With transition-state theory on optB88-vdW//r²SCAN+rVV10, we obtain for aniline adsorbed on amorphous SiO2 with 4.1 F per nm² (1.45 nm² cell, gas at 10 Pa) (remark: not checked against measurements; one patch of a glass that a learned potential made; the slab has a lower form) a log10 θ_mol,eq (fractional, non-reactive) at 250 °C of -5.2.
With transition-state theory on r²SCAN+rVV10, we obtain for tricarbonyl(2,3-dimethylbutadiene)ruthenium adsorbed on Mo(110) with a (2×1) overlayer of 0.5 ML O in threefold hollow sites (10 Pa gas pressure, 1.12 nm² cell) (remark: not checked against measurements; includes a rearrangement of the surface) a log10 θ_mol,eq (fractional, non-reactive) at 250 °C of 0.0.
Calculations on butanoic acid adsorbed on a-Al2O3 (7.2 OH/nm²) (10 Pa gas pressure, 1.11 nm² cell) with transition-state theory on ωB97M-V//r²SCAN+rVV10 (remark: not checked against measurements; one patch of a glass that a learned potential made; the slab has a lower form) yield a log10 θ_mol,eq (fractional, non-reactive) at 250 °C of -0.8.
Calculations on trichloro(cyclopentadienyl)hafnium adsorbed on a full inhibitor layer of (dimethylamino)trimethylsilane (bound by SiMe3(NMe2) + H* → SiC3H9* + C2H7N; 2.5 per nm²) on a-HfO2 (6.7 OH/nm²) (10 Pa gas pressure, 1.19 nm² cell) with transition-state theory on optB88-vdW//r²SCAN+rVV10 (remark: not checked against measurements; one patch of a glass that a learned potential made; with estimated vibrations) yield a log10 θ_mol,eq (fractional, non-reactive) at 250 °C of -5.8.
With transition-state theory on rev-vdW-DF2//r²SCAN+rVV10, we obtain for tricarbonyl(2,3-dimethylbutadiene)ruthenium adsorbed on H-terminated Si(100)-(2×1), one H per surface dimer atom (10 Pa gas pressure, 1.18 nm² cell) (remark: not checked against measurements) a log10 θ_mol,eq (fractional, non-reactive) at 250 °C of -9.8.
With transition-state theory on r²SCAN+rVV10, we obtain for tricarbonyl(trimethylenemethane)ruthenium adsorbed on a full inhibitor layer of acetic acid (bound by AcOH + OH* → C2H3O2* + H2O; 5.7 per nm²), less one molecule per cell, on OH-terminated wz-CoO(0001), 5.7 bridge-bonded OH per nm², a model for cobalt's native oxide (10 Pa gas pressure, 1.40 nm² cell) (remark: not checked against measurements; with estimated vibrations) a log10 θ_mol,eq (fractional, non-reactive) at 250 °C of -7.5.
Calculations on HfCl4 adsorbed on a full inhibitor layer of 1,2,4-triazole (bound by triazole + NH2* → C2H2N3* + NH3; 3.4 per nm²), less one molecule per cell, on amorphous Si3N4 film surface with NH2 and NH site densities of 4.3 and 4.3 nm⁻², respectively (10 Pa gas pressure, 1.16 nm² cell) with transition-state theory on optB88-vdW//r²SCAN+rVV10 (remark: not checked against measurements; one patch of a glass that a learned potential made; the slab has a lower form; with estimated vibrations) yield a log10 θ_mol,eq (fractional, non-reactive) at 250 °C of 0.0.
With transition-state theory on rev-vdW-DF2//r²SCAN+rVV10, we obtain for tetrakis(dimethylamido)hafnium adsorbed on a full inhibitor layer of chlorotrimethylsilane (bound by SiMe3Cl → SiC3H8Cl* + ½ H2; 1.9 per nm²), less one molecule per cell, on pristine Ru(0001) (10 Pa gas pressure, 1.57 nm² cell) (remark: not checked against measurements; the inhibitors move aside, over an unknown barrier; the reference layer relaxed to a lower form; with estimated vibrations) a log10 θ_mol,eq (fractional, non-reactive) at 250 °C of -3.1.
Calculations on methoxo(methyl)bis(methylcyclopentadienyl)hafnium adsorbed on pristine W(110) (10 Pa gas pressure, 1.13 nm² cell) with transition-state theory on optB88-vdW//r²SCAN+rVV10 (remark: not checked against measurements; crowded by its periodic images; the adsorbed molecule has a nearly broken bond) yield a log10 θ_mol,eq (fractional, non-reactive) at 250 °C of 0.0.
With transition-state theory on r²SCAN+rVV10, we obtain for diethyl disulfide adsorbed on bare TiN(100) (1.16 nm² cell, gas at 10 Pa) (remark: not checked against measurements) a log10 θ_mol,eq (fractional, non-reactive) at 250 °C of -3.4.
With transition-state theory on r²SCAN+rVV10, we obtain for HfCl4 adsorbed on a full inhibitor layer of trimethoxy(propyl)silane (bound by Si(nPr)(OMe)3 → SiC5H13O2* + CH3O*; 1.3 per nm²), less one molecule per cell, on clean C54-TiSi2(001) (10 Pa gas pressure, 1.57 nm² cell) (remark: not checked against measurements; the slab has a lower form; with estimated vibrations) a log10 θ_mol,eq (fractional, non-reactive) at 250 °C of 0.0.
With transition-state theory on HSE06-D3(BJ)//r²SCAN+rVV10, we obtain for bis(ethylcyclopentadienyl)ruthenium adsorbed on a-TiO2 (4.1 OH/nm²) (10 Pa gas pressure, 1.46 nm² cell) (remark: not checked against measurements; one patch of a glass that a learned potential made) a log10 θ_mol,eq (fractional, non-reactive) at 250 °C of -0.5.